Calculated properties

monoclinic NiAl2 in C2/m, monoclinic, (100) facet, 18.9 Å slab by PBEsol => average DOS within approximately ±0.2 eV of the Fermi level 0.419 states/eV per atom
HfTaC2 in R-3m, (10-10) surface, 3.7 Å film by PBE => average DOS within approximately ±0.2 eV of the Fermi level 0.332 states/eV per atom
VO2(R), (100) facet, 9.1 Å slab by PBEsol => average DOS within approximately ±0.2 eV of the Fermi level 0.418 states/eV per atom, near-E_F spin polarization 86.85 %, highest spin magnetic moment among all atomic sites 1.036 μB
PdNiGe2, (100) film, about 9 Å thick (on the ordered crystal's own axes), with Pt for the outermost Ni by LDA => average DOS within approximately ±0.2 eV of the Fermi level 0.456 states/eV per atom
orthorhombic Ba2InBi in Amm2, orthorhombic, (010) facet, 5.3 Å slab by PW91 => average DOS within approximately ±0.2 eV of the Fermi level 1.542 states/eV per atom
monoclinic ordered Ta0.5Nb0.5W in C2/c, monoclinic, (001) facet, 9.2 Å slab by LDA => average DOS within approximately ±0.2 eV of the Fermi level 0.817 states/eV per atom
rock-salt ZrN in Fm-3m, cubic, (001) facet, 13.8 Å slab by revPBE => average DOS within approximately ±0.2 eV of the Fermi level 0.293 states/eV per atom
alpha-Ti in P63/mmc by MS2 => average DOS within approximately ±0.2 eV of the Fermi level 0.876 states/eV per atom
zinc-blende InBi by PBEsol (remark: doubtful) => average DOS within approximately ±0.2 eV of the Fermi level 0.126 states/eV per atom
hexagonal BiCu in P63/mmc, hexagonal, (11-20) facet, 11.1 Å slab by PBE => average DOS within approximately ±0.2 eV of the Fermi level 0.508 states/eV per atom
AuCuSn2 in Pnnm by PBEsol => average DOS within approximately ±0.2 eV of the Fermi level 0.324 states/eV per atom
orthorhombic LuRuB4 in Pbam, orthorhombic, (010) facet, 5.7 Å slab by r2SCAN => average DOS within approximately ±0.2 eV of the Fermi level 0.330 states/eV per atom
tetragonal ordered Pb2Si0.5Ge0.5 in P4/mmm, tetragonal, (101) facet, 4.1 Å slab by PBE (remark: doubtful) => average DOS within approximately ±0.2 eV of the Fermi level 0.412 states/eV per atom
tetragonal PbBi in P4/mmm, tetragonal by PBEsol => average DOS within approximately ±0.2 eV of the Fermi level 0.522 states/eV per atom, average v_F 11.20 10⁵ m/s
SrNi2Ge2 in I4/mmm, (101) surface, 7.7 Å film by PBE => average DOS within approximately ±0.2 eV of the Fermi level 0.632 states/eV per atom
bcc Fe in Im-3m, (111) surface, 7.2 Å film by PBEsol => average DOS within approximately ±0.2 eV of the Fermi level 1.276 states/eV per atom, near-E_F spin polarization 8.47 %, highest spin magnetic moment among all atomic sites 2.742 μB
CuAlSe2 in Amm2, sheet, 2 layers by LDA+SOC => average DOS within approximately ±0.2 eV of the Fermi level 0.199 states/eV per atom
orthorhombic MnCoSi in Pnma, orthorhombic, (001) facet, 13.6 Å slab by PBE => average DOS within approximately ±0.2 eV of the Fermi level 0.759 states/eV per atom, near-E_F spin polarization -44.47 %, highest spin magnetic moment among all atomic sites 3.641 μB
TaNbC2 in P-6m2 by PBEsol => average DOS within approximately ±0.2 eV of the Fermi level 0.816 states/eV per atom, average v_F 3.563 10⁵ m/s, G_VRH 125.8 GPa, Young's modulus (Voigt–Reuss–Hill average) 330.9 GPa, elastic stiffness c11 506.7 GPa, elastic stiffness c12 178.4 GPa
marcasite FeTe2 in Pnnm, orthorhombic, (010) facet, 9.2 Å slab by PBEsol => average DOS within approximately ±0.2 eV of the Fermi level 0.975 states/eV per atom, near-E_F spin polarization -43.54 %, highest spin magnetic moment among all atomic sites 1.405 μB
ScSbSeTe2 in R3m by LDA (VWN) (remark: doubtful) => average DOS within approximately ±0.2 eV of the Fermi level 0.022 states/eV per atom
orthorhombic ordered WSi1.5Ge0.5 in Amm2, orthorhombic, (010) facet, 9.1 Å slab by r²SCAN+rVV10 (remark: doubtful) => average DOS within approximately ±0.2 eV of the Fermi level 0.432 states/eV per atom
AgAl3, film, in (11-20) orientation,, roughly 10 Å in thickness, outermost Ag sites occupied by Mg by PBEsol (remark: doubtful) => average DOS within approximately ±0.2 eV of the Fermi level 0.480 states/eV per atom
SnSi2CGe2 in Imm2, (100) surface, 7.5 Å film by PBEsol (remark: doubtful) => average DOS within approximately ±0.2 eV of the Fermi level 0.225 states/eV per atom